Calculated properties

tetragonal TiTaN2 (space group No. 141), copper interstitial defect (Cu_i), ordered phase of the alloy by optB86b-vdW on r²SCAN geometries (remark: not checked against measurements) -> heat of solution of Cu from bulk copper 7.48 eV
HfO2 (space group Pca21), N on O's site next to a vacancy of O, charge 0, spin 1/2, on the O site with 3 Hf at a mean 2.10 Å and the O site with 4 Hf at a mean 2.18 Å, about C1 symmetry, nucleus: Hf with 5 O at 2.08 to 2.19 Å and 1 N at 2.12 Å, 3.92 Å from the atom with the most spin by r²SCAN on HSE06 geometries (remark: the electron may be partly the host's own) -> spin density integrated over the atom's Voronoi cell 0.160 electrons